Formula & Space group & Functional & Formation energy of a 5 nm particle, from slabs that a learned potential relaxed and DFT didn't [eV per atom] \\
\hline
Al1 Si1 Sr1 & #194 & r²SCAN, with faces that a learned potential relaxed and DFT didn't & -0.290 \\